Simulation summary

SevenNet-l3i5 (machine-learned potential) run on UAl3 (Pm-3m), neutral U interstitial, 32-atom cell, U-rich finished: formation energy = 0.13 eV